We ran HISS+SOC on InPd2Cu (space group Fm-3m) and found that its volume is 15.3 Å³ per atom.
When HfSSe (space group P3m1, no. 156) (under biaxial strain of -4.5% in the (0001) plane) is calculated with rev-vdW-DF2, the volume is 21.8 Å³ per atom.
We ran r²SCAN on YRhNi (space group Imma) and found that its volume is 16.3 Å³ per atom.
We ran r²SCAN on CsRbBi2S4 (space group C2) and found that its volume is 36.1 Å³ per atom.
When CGaZr2 (space group R3m, no. 160) is calculated with r2SCAN+rVV10, the volume is 16.9 Å³ per atom.
We ran r²SCAN on Ag4BiSn (space group F-43m, no. 216) and found that its volume is 21.2 Å³ per atom.
When Al2CuTi (space group Fm-3m, no. 225) is calculated with r2SCAN+D3(BJ)-ATM, the volume is 14.4 Å³ per atom.
We ran LAK on NaCuAl2O4 (space group R-3m) (1 + 1 superlattice) and found that its volume is 9.4 Å³ per atom.